{"formula": "β-gallia", "case": "Ga vacancy adjacent to Hf replacing Ga (V_Ga–Hf_Ga), on the Ga site with 4 O neighbours at a mean 1.84 Å and the Ga site with 4 O neighbours at a mean 1.84 Å, net spin 2 μB at charge 0 and 1 μB at charge -1", "xc": "DFT-HSE06", "remark": "it has rearranged away from the named sites; one charge is never the lowest (negative U); the host also self-traps holes; such energies were too low in their lab check", "vertical luminescence energy for valence-band hole capture, initial defect charge -1 [eV]": 0.63, "vertical optical ionization energy, hole to the valence band, initial charge state 0 [eV]": 3.17}
{"formula": "HZO", "sg": "P-1", "case": "K replacing Zr (K_Zr), an ordered alloy, with the pure elements as reservoirs", "xc": "DFT-HSE06", "remark": "a hybrid suits this metal reservoir poorly; not checked against measurements", "defect formation energy at mid-gap [eV]": 9.40, "thermodynamically stable charge state at EF = E_VBM + Eg/2 [e]": -3, "formation energy E_f of the defect with charge +1 for a Fermi level at the top of the valence band [eV]": 12.02, "formation energy E_f of the defect with charge 0 for a Fermi level at the top of the valence band [eV]": 12.92, "formation energy E_f of the defect with charge -1 for a Fermi level at the top of the valence band [eV]": 14.28, "formation energy E_f of the defect with charge -3 for a Fermi level at the top of the valence band [eV]": 17.57}
{"formula": "calcium and tantalum co-doped tetragonal-phase HfO2 (P42/nmc), at 6.25% and 12.5% of cation sites, respectively", "case": "stress-free, one quasi-random Hf26Ta4Ca2O64 cell", "xc": "DFT-PBEsol", "remark": "not checked against measurements; the tetragonal cell is distorted, and is tetragonal only on average", "shortest cell edge in the pseudocubic setting [Å]": 5.054, "median of the three pseudocubic lattice parameters [Å]": 5.078, "max(apc, bpc, cpc) [Å]": 5.261}
{"formula": "W-O bond breaking by H2O, with assistance from NH3, in the water-solvated WO2(OH)-OWO2OH cluster model of WO3", "case": "3 further explicit waters, etchant at 1 mol/L, hydrolysis", "xc": "r2SCAN-D4/SMD//B3LYP-D4", "remark": "this method missed its lab check; includes the metal's uptake of water; the metal may hold too few waters; forms with a further bridge, which can be much lower, were left out", "relative Gibbs energy of the post-reaction complex (25 °C, separated reactants as zero) [kJ/mol]": -66.5}
{"formula": "F-43m AlAs with [O_As] = 1.4×10²¹ cm⁻³ (6.25% of As sites)", "case": "periodic array of neutral dopants, at the undoped r2SCAN lattice, site symmetry 3m, no spin-orbit coupling", "xc": "LAK on r2SCAN geometries", "remark": "not checked against measurements; other states lie between the host-like edges", "theoretical dopant-induced band-gap change ΔEg between host-derived band edges [eV]": 0.146}
{"formula": "Cu(111) (clean surface)", "case": "C atom (bonded to 3 H and N; one of 8 alike) of intact adsorbed Sn(NMe2)4, coverage 0.67 per nm²", "xc": "r2SCAN+rVV10", "remark": "partly dissociated, with a bond stretched by over 18%; at best metastable, as a reacted form is lower", "distance from C to its nearest bonded H neighbour [Å]": 1.09, "maximum C–H bond length [Å]": 1.10, "d_C-N [Å]": 1.45, "vertical distance above the highest heavy atom of the adsorbate-free surface [Å]": 5.0}
{"formula": "a-GaZnO (Ga:Zn = 1:5)", "case": "Ga atom (bonded to 4 O at 1.84 to 1.88 Å), defect-free, quenched sample 4", "xc": "HSE06 on r2SCAN geometries", "remark": "such values missed their lab check; a learned potential made the glass", "gallium-71 quadrupolar coupling C_Q [MHz]": 7.8}
{"formula": "amorphous In-Ga-Zn-O (In:Ga:Zn = 1:3:2)", "case": "O atom (neighbours Ga at 1.82 Å (which has 3 O), Ga at 1.91 Å (4 O), Zn at 1.96 Å (4 O); 2.69 Å from the defect) at an O vacancy with one H 2.2 Å away (charge -1; as H on metal; the missing O was bonded to 3 Ga; the metals nearest to the vacant site are Ga at 1.6 Å, Ga at 1.6 Å, Ga at 2.5 Å, Ga at 3.2 Å and Ga at 3.3 Å)", "xc": "HSE06 ΔSCF on r2SCAN geometries", "remark": "not checked against measurements; a learned potential made the glass; metals trap two of the electrons, and in HSE06 such forms are almost never as stable as charge +1; without the cell's charged background, about 0.2 eV higher per unit of positive charge", "O 1s XPS binding energy shift vs. the mean over O atoms in the defect-free film [eV]": -0.56}